DFT results

α-quartz O₂Si, vacancy-P pair (V_O–P_Si), net magnetization 0 μB (q = +3), 1 μB (q = +2), metastable geometry for q = +2 by DD-r2SCAN (remark: it has rearranged away from the named sites; the pair isn't bound at some charges; an unsure charge correction) -> mass-weighted displacement ΔQ between the charge states (+3/+2) 3.38 amu^½ Å, largest displacement of an atom between the charge states (+3/+2) 0.38 Å
monoclinic HfO₂, Ru-on-Hf substitution (Ru_Hf), spin state with total moment 1 μB for defect charge -1 and 0 μB for defect charge -2 by DD-r2SCAN -> mass-weighted displacement ΔQ between the charge states (-1/-2) 1.94 amu^½ Å, largest displacement of an atom between the charge states (-1/-2) 0.14 Å
oxygen vacancy close to the interface between amorphous Al₂O₃ and (2̄01) β-Ga₂O₃, interface 2, depth 3.4 Å into a-Al₂O₃, 3 aluminum neighbors by HSE06 hybrid DFT (remark: one site in one model; one charge is only metastable; a nearby site is lower; a lower state of another sort isn't counted; a lower structure may be missing; this method missed its lab check; includes rebonding) -> mass-weighted displacement ΔQ between the charge states (+2/0) 10.0 amu^½ Å
4H-SiC [P63mc], Re on Si's site, on the hexagonal site of Si, net spin 1 μB at charge 0 and 0 μB at charge -1 by HSE06 hybrid DFT -> mass-weighted displacement ΔQ between the charge states (0/-1) 0.88 amu^½ Å, largest displacement of an atom between the charge states (0/-1) 0.07 Å
GaInO₄Zn [P2/m], Os-on-Ga substitution (Os_Ga), ordered cations, spin moment of 1 μB in the +2 charge state and 0 μB in the +1 charge state by r2SCAN meta-GGA (remark: the spin is unsure) -> mass-weighted displacement ΔQ between the charge states (+2/+1) 2.10 amu^½ Å, largest displacement of an atom between the charge states (+2/+1) 0.10 Å
alpha-Al₂O₃ [R3̄c], Au interstitial defect (Auᵢ), spin state with total moment 1 μB for defect charge 0 and 0 μB for defect charge -1 by HISS (remark: one charge is never the lowest (negative U)) -> mass-weighted displacement ΔQ between the charge states (0/-1) 5.96 amu^½ Å, largest displacement of an atom between the charge states (0/-1) 0.66 Å
wurtzite GaN [P63mc], Li on Ga's site next to a vacancy of N, net spin 0 μB at charge +1 and 1 μB at charge 0 by HSE06 hybrid DFT (remark: one charge is never the lowest (negative U)) -> mass-weighted displacement ΔQ between the charge states (+1/0) 4.08 amu^½ Å, largest displacement of an atom between the charge states (+1/0) 0.27 Å
O_i near the a-HfO₂/a-In₃GaZn₂O₈ interface, 1.8 Å into the amorphous In3GaZn2O8 from interface 1, bonded to 1 Hf + 1 In + 1 O at charge +2, bonded to 2 Hf + 1 Zn at charge -2 by HSE06 hybrid DFT (remark: one site in one model; a metastable level; the glass itself may hold the carrier; its depth differs with its charge; this method missed its lab check; includes rebonding) -> mass-weighted displacement ΔQ between the charge states (0/-1) 12.6 amu^½ Å
β-N₄Si₃, Ag interstitial defect (Agᵢ), spin state with total moment 1 μB for defect charge 0 and 0 μB for defect charge -1 by HISS -> mass-weighted displacement ΔQ between the charge states (0/-1) 2.17 amu^½ Å, largest displacement of an atom between the charge states (0/-1) 0.26 Å
H interstitial near the SiO₂/Si(001) interface (model 3), 5.6 Å deep in the amorphous SiO₂ measured from interface #1, number of bonds: 1 to O for charge +1 e, 1 to Si for charge -1 e by HSE06 hybrid DFT (remark: one site in one model; a metastable level; a lower state of another sort isn't counted; its depth differs with its charge; this method missed its lab check; includes rebonding) -> mass-weighted displacement ΔQ between the charge states (0/-1) 7.1 amu^½ Å
c-Si, S-vacancy complex (V_Si–S_Si), spin state with total moment 1 μB for defect charge +1 and 0 μB for defect charge 0 by r2SCAN meta-GGA (remark: the spin is unsure) -> mass-weighted displacement ΔQ between the charge states (+1/0) 3.94 amu^½ Å, largest displacement of an atom between the charge states (+1/0) 0.40 Å
hexagonal La₂O₃ [P3̄m1], Mn-on-La substitution (Mn_La), spin state with total moment 2 μB for defect charge +2 and 3 μB for defect charge +1 by HISS (remark: one charge is never the lowest (negative U)) -> mass-weighted displacement ΔQ between the charge states (+2/+1) 3.04 amu^½ Å, largest displacement of an atom between the charge states (+2/+1) 0.26 Å